DFT results

[HSE06] monoclinic HfO2 (space group P21/c), W on Hf's site next to interstitial H, charge +1, spin 1, about C1 symmetry, nucleus: Hf with 7 O at 2.04 to 2.25 Å, 3.36 Å from the atom with the most spin, the higher in isotropic coupling's size of 2 such: ∫(ρ↑ − ρ↓) dV over the atom's Voronoi cell = 0.005 electrons, s-projected spin magnetization within the atom's PAW sphere = 0.001 electrons, d-orbital spin population in the atom's PAW sphere = 0.004 electrons
[r2SCAN on HSE06 geometries] 4H-silicon carbide (space group P6_3mc, No. 186), complex of a Be atom occupying a Si lattice site and a Cl atom occupying a C lattice site, 4H polytype, charge 0, spin 1/2, on the hexagonal site of C and the quasi-cubic site of Si, about C1 symmetry, nucleus: C with 4 Si at 1.83 to 1.90 Å, 1.83 Å from the atom with the most spin, the higher in isotropic coupling's size of 2 such: ∫(ρ↑ − ρ↓) dV over the atom's Voronoi cell = 0.030 electrons